Calculations on Li2FrP [Pmmn, orthorhombic] with r²SCAN+rVV10 yield a mh* (∥ a) of 0.33 m_e and a hole eff. mass (b direction) of 0.89 m_e.